First-principles data

| Compound | System | Theory | Remark | Result |
|---|---|---|---|---|
| monoclinic HfO2 | oxygen divacancy, charge -1, spin 1/2, on the O site with 4 Hf at a mean 2.20 Å and the O site with 4 Hf at a mean 2.20 Å, about Ci symmetry, nucleus: Hf with 6 O at 2.04 to 2.26 Å, 3.32 Å from the atom with the most spin, mean of 2 alike | HSE | - | net spin within the atom's Voronoi cell 0.061 electrons; Np↑ − Np↓ in the atom's PAW sphere 0.001 electrons; integrated d spin density inside the atomic PAW sphere 0.043 electrons |
| gaseous MoCp(allyl) | name: (allyl)(cyclopentadienyl)molybdenum | ωB97M-V//ωB97X-D3(BJ) | a ground state's spin is unsure | electronic energy of the singlet state with respect to the triplet state 0.05 eV |
| wurtzite AlN with Yb on 8.33% of the cation sites | stress-free, one quasi-random Al44Yb4N48 cell | r2SCAN+rVV10 | this method missed its lab check | ε∞,⊥ 4.41; out-of-plane optical dielectric constant (parallel to c) 4.60 |
| isolated system of one neutral silicon atom and one neutral tantalum atom | lowest electronic state found, unrestricted calculation | scalar-relativistic ωB97M-V | unlike r2SCAN's | N↑ − N↓ at 1 Å separation 1; N↑ − N↓ at 1.4 Å separation 1; N↑ − N↓ at 1.5 Å separation 1; N↑ − N↓ at 1.6 Å separation 1; N↑ − N↓ at 1.8 Å separation 1; N↑ − N↓ at 2.2 Å separation 1 |